DFT results

Task: estimate the HSE06 result for HfAuAg4 (F-43m).
Answer: theoretical electronic band gap 0.00 eV

Q: What does HSE06 give for NaInS2 (I-42d)?
A: The theoretical electronic band gap is 3.08 eV.
In the lab, NaInS2 (R-3m) shows a band gap of 2.3 eV.

Task: estimate the LDA result for CrNbF<sub>6</sub> (P4/mmm) (nonmagnetic calculation).
Answer: theoretical electronic band gap 0.00 eV

Q: What does LDA give for Pb<sub>2</sub>CdSnTe<sub>4</sub> (R3m) (uniaxially strained by -0.5% along [0001])?
A: The theoretical electronic band gap is 0.19 eV.

Task: estimate the HSE06+D3(BJ) result for Mo<sub>2</sub>Re<sub>2</sub>S<sub>5</sub>TeSe<sub>2</sub> (Pm) (uniaxially strained by +1.5% along [100]).
Answer: theoretical electronic band gap 0.00 eV

Q: What does N12 give for Ti<sub>2</sub>SnN (P6<sub>3</sub>/mmc) ((0001)-plane biaxial strain: -1%)?
A: The theoretical electronic band gap is 0.00 eV.

Q: What does LDA give for Ta<sub>5</sub>W<sub>4</sub>Ru (P4/mmm)?
A: The theoretical electronic band gap is 0.00 eV.

Q: What does HSE06 give for Li<sub>2</sub>PbSnS<sub>2</sub>Se<sub>2</sub> (P-42m) (P2 ordering, 67% unlike pairs)?
A: The theoretical electronic band gap is 2.38 eV.

Q: What does PBEsol+DMFT give for Fe<sub>3</sub>SnS<sub>2</sub> (P6<sub>3</sub>/mmc)?
A: The theoretical electronic band gap is 0.00 eV.

Q: What does SCAN+rVV10 give for SnCd<sub>2</sub>S<sub>2</sub>Se (I4mm) ((110)-plane biaxial strain: +0.75%)?
A: The theoretical electronic band gap is 0.00 eV.

Task: estimate the CAM-B3LYP result for Li2CdSi (F-43m).
Answer: theoretical electronic band gap 2.65 eV

Q: What does r²SCAN give for Zr5Mo2 (I4/mmm) (on the lattice of Nb5Mo2)?
A: The theoretical electronic band gap is 0.00 eV.

Q: What does HSE06 give for RuIn<sub>3</sub> (P4<sub>2</sub>/mnm)?
A: The theoretical electronic band gap is 0.54 eV.

Task: estimate the HSE06 result for V<sub>4</sub>AuAlSi<sub>2</sub> (P-6m2).
Answer: theoretical electronic band gap 0.00 eV

Q: What does revTPSS give for VGe<sub>2</sub> (P6<sub>2</sub>22) ((11-20)-plane biaxial strain: +3.6%)?
A: The theoretical electronic band gap is 0.00 eV.

Q: What does r2SCAN+rVV10 give for NiSe<sub>2</sub> (C2/m) (ε<sub>biax</sub> = +3.6% in the (001) plane, all other strains zero)?
A: The theoretical electronic band gap is 0.00 eV.